tungsten monocarbide in P-6m2, freestanding 1.54-nm-diameter nanowire oriented along the [2-1-10] direction, 52 atoms per repeat, as W26C26 by RPBE on rescaled r2SCAN geometries (remark: this method missed its lab check on elements' work functions) => work function 4.57 eV
water attack on the SiN_x model cluster Si(NH₂)₂F-NHSiH₃ in the aqueous phase with rupture of the Si–N bond, 4 further explicit waters, in pure water, associative path by ωB97M-V/C-PCM//B3LYP-D4 (remark: this method missed its lab check) => Gibbs energy of the fourth intermediate relative to the separated reactants (adduct, 25 °C) 39.9 kJ/mol, Gibbs energy of the fifth intermediate relative to the separated reactants (adduct, 25 °C) 25.7 kJ/mol, Gibbs energy of the sixth transition state relative to the separated reactants (Si-N breaks, 25 °C) 33.2 kJ/mol, Gibbs energy of the product complex relative to the separated reactants (25 °C) -54.1 kJ/mol
the aqueous equilibrium [Pt(H2O)4]²⁺ + CH2N5⁻ ⇌ [Pt(CH3N5)(OH)(H2O)2]⁺ + H2O, ligand, in any protonation state: 5-aminotetrazolate by ωB97M-V/SMD//B3LYP-D4 with 12 explicit outer waters (remark: this method missed its lab check; the method's mean absolute error on like measurements is 1.8 log units) => log10 of the binding constant at 25 °C 11.9, standard Gibbs energy of reaction at 25 °C -67.8 kJ/mol
an antiparallel bilayer of HfSe2 sliding from AbC AcB to AbC BaC stacking, at -4% biaxial strain, sites lettered from the bottom, anions in capitals by HSE06-D3(BJ) on r2SCAN+rVV10 geometries (remark: not checked against measurements) => change in the electrostatic potential step (vacuum above minus below) -147.6 mV, switchable 2D polarization (half the magnitude of the change in the vertical dipole per area) 0.654 pC/m
an O vacancy near the interface of HfO2/SiO2 on Si(001), 0.2 Å into the Si from interface 4, the lower (001) face of Si against SiO2, at a site bonded to 2 Si by HSE06 (remark: one site in one model; one charge is only metastable; this method missed its lab check; includes rebonding) => vertical level above valence band of Si (charge -1 to 0) 0.21 eV, relaxation energy after the vertical transition (charge -1 to 0) 2.43 eV, mass-weighted displacement ΔQ between the charge states (0/-1) 11.3 amu^½ Å
gaseous Al(CH2tBu)Cl2, name: dichloro(neopentyl)aluminium by B2GP-PLYP-D3(BJ)//ωB97X-D3(BJ) (remark: not checked against measurements) => adiabatic electron affinity 0.82 eV, anion vertical detachment energy 1.91 eV
*SiCl₃CH₃ decomposition to *CH₃ + *SiCl₃ over the Si-terminated (021) facet of ZrSi₂ (lattice constants c < a < b) by harmonic transition-state theory on r2SCAN+rVV10//rev-vdW-DF2 (remark: the same calculation in rev-vdW-DF2 missed its lab check on barriers) => log10 of the forward rate constant in s⁻¹ (200 °C) -7.1, log10 of the forward rate constant in s⁻¹ (300 °C) -3.8, log10 of the forward rate constant in s⁻¹ (400 °C) -1.4, log10 of the backward rate constant in s⁻¹ (300 °C, per site at unit coverages) -14.2, log10 of the reaction probability per collision from the gas (300 °C) -16.6
180° domain wall on the (11-20) plane in wurtzite ZnO, the armchair inversion boundary, at -4% biaxial strain across the polar axis by r2SCAN+rVV10 (remark: not checked against measurements) => wall energy 276.6 mJ/m², barrier for the whole wall to move one step 225.6 mJ/m², field that removes the barrier for the whole wall to move at 0 K 25 MV/cm, change in polarization across the wall 207.7 μC/cm²
an adatom of Na on free-standing monolayer 2H-WSe2 by r2SCAN+rVV10 => most stable charge with Fermi level in mid gap 1 e
Si(100) 2×1 with both atoms of every dimer bearing one F, etch step (*Si)SiF3 + HF(g) → *SiH + SiF4(g) (HF breaking the last Si-Si back bond; once the site has reacted with 2 F2; Ge in place of one of the site's Si neighbours), 1.18 nm² cell by r2SCAN+rVV10 => zero-point correction to the activation barrier (from the adsorbed state) -0.08 eV, zero-point correction to the transition-state energy (relative to the separated reactants) -0.02 eV, zero-point correction to the adsorption energy before reaction 0.05 eV, zero-point correction to the reaction energy (from the separated reactants to the separated products) 0.01 eV
imidazole adsorbed on hydroxylated anatase TiO2(001), with 4.7 terminal OH per nm², coverage 0.78 per nm², intact by r2SCAN+rVV10 (remark: the real surface's reconstruction is left out) => deformation energy of the surface 0.62 eV, deformation energy of the adsorbate 0.04 eV, interaction energy of the deformed adsorbate and surface -1.85 eV, nonlocal dispersion term of the adsorption energy -0.31 eV
Pca2₁ Hf₀.₅Zr₀.₅O₂ with 6.25% Ge on the cation sites, (001) film at +2% biaxial strain, one quasi-random Hf15Zr15Ge2O64 cell by r2SCAN+rVV10 => volume per cation site 34.42 Å³, mean polar displacement of the anions from their fluorite sites 0.207 Å, mean in-plane stress (positive if tensile) 7.1 GPa